First-principles data

Task: estimate the HSE06 result for orthorhombic MgHfZnGa (space group Pmmm).
Answer: density of states within about 0.2 eV of the Fermi level 0.264 states/eV per atom, mean Fermi velocity 7.487 10⁵ m/s, shear modulus (Hill average) 63.35 GPa, Young's modulus (Hill average) 154.5 GPa, Poisson's ratio (Hill average) 0.219 and longitudinal speed of sound in a polycrystal 4.704 km/s

Task: estimate the r²SCAN result for trigonal La$_{2}$Ag$_{3}$NiAl$_{2}$ (space group P3m1) (same cell size and shape as La$_{2}$Pd$_{3}$NiAl$_{2}$).
Answer: density of states within about 0.2 eV of the Fermi level 0.753 states/eV per atom